Simulation summary

compound  symmetry  case  functional  remark  result
Y2WO6  P212121  magnesium atom occupying an yttrium lattice site, at (0.02, 0.1, 0.47), Wyckoff 4a  r2SCAN with HSE06 band edges  -  photoluminescence linewidth at 300 K for recombination of a conduction-band electron with the defect in charge state 0 0.69 eV
Sr2YAlTe5  Cmc21  strontium-on-yttrium antisite defect  r2SCAN+rVV10 with HSE06 band edges  further charges may be stable  (0/1-) charge transition level above the VBM 0.18 eV; (0/1-) charge transition level below the CBM 1.58 eV
TmP5  P21/m  (10-2) slab, terminated by half a plane of P over TmP2, from the bulk band edges  HSE06 hybrid DFT  4f levels left out  ionization potential (IP) 5.5 eV
Li5TaO5  C2/m  vacancy on the tantalum sublattice, in the growth regime where the defect forms most readily  r2SCAN with HSE06 band edges  further charges may be stable  defect formation energy of the 0 charge state for E_F at the valence band edge 5.39 eV; defect formation energy of the -1 charge state for E_F at the valence band edge 7.39 eV; defect formation energy of the -2 charge state for E_F at the valence band edge 9.35 eV; defect formation energy of the -3 charge state for E_F at the valence band edge 12.07 eV; defect formation energy of the -4 charge state for E_F at the valence band edge 15.42 eV; defect formation energy of the -5 charge state for E_F at the valence band edge 19.20 eV
Fe(TeO3)F  P21/c  (001) slab, terminated by F over FeO, from the bulk band edges  HSE06 hybrid DFT  -  ionization potential (IP) 9.2 eV
CuInTiS4  Imma  (110) slab, terminated by Cu over InTiS4 and, on the other side, terminated by InTiS4 over Cu  r2SCAN meta-GGA  -  γ_avg 0.45 J m-2; average tensile surface stress (τ_11 + τ_22)/2 0.7 N/m
Ba3Al2P4  Pnma  (001) slab, terminated by P over 2 Al, from the bulk band edges  HSE06 hybrid DFT  -  electron affinity (EA) 3.2 eV
Cs2PdSb2  Cmcm  (110) slab, terminated by Cs over Sb and Cs, from the bulk band edges  HSE06 hybrid DFT  -  ionization potential (IP) 2.8 eV